Calculated properties

Crystal, Space group, System, Functional, Result
(11-20) TiN surface, #187, 5.7 Å film, DFT-PBEsol, mean nearest-neighbor separation 1.983 angstrom; slab thickness between the outermost nuclei 4.078 angstrom; separation of the closest pair of atoms 1.918 angstrom
(11-20) Ag₃Al₄ surface, #160, 5.8 Å film, DFT-PBEsol, mean nearest-neighbor separation 2.604 angstrom; slab thickness between the outermost nuclei 4.251 angstrom; separation of the closest pair of atoms 2.584 angstrom
(100) Ga₂AlNP₂ surface, #44, 7.2 Å film, DFT-PBEsol, mean nearest-neighbor separation 2.109 angstrom; slab thickness between the outermost nuclei 6.078 angstrom; separation of the closest pair of atoms 1.856 angstrom
(100) C16 Al₂Cu surface, -, 15.2 Å film, DFT-PBE, mean nearest-neighbor separation 2.512 angstrom; slab thickness between the outermost nuclei 13.66 angstrom
MgZnO2, Pmc21, "(010) surface, 5.6 Å film", DFT-PBEsol, mean nearest-neighbor separation 1.894 angstrom; slab thickness between the outermost nuclei 3.749 angstrom; separation of the closest pair of atoms 1.889 angstrom
(110) TiSnS₄ surface, #74, 5.1 Å film, DFT-PBE, mean nearest-neighbor separation 2.366 angstrom; slab thickness between the outermost nuclei 3.383 angstrom; separation of the closest pair of atoms 2.272 angstrom
ordered WSe₀.₂₅S₁.₇₅, #160, "2D sheet, 2 layers", PBE+D3(BJ), mean nearest-neighbor separation 2.419 angstrom; geometric thickness (center to center of the outermost atoms) 9.430 angstrom; average interlayer spacing 6.117 angstrom
SnSb, I-4m2, "(100) surface, 14.9 Å film", DFT-PBEsol, mean nearest-neighbor separation 3.019 angstrom; slab thickness between the outermost nuclei 11.98 angstrom; separation of the closest pair of atoms 3.006 angstrom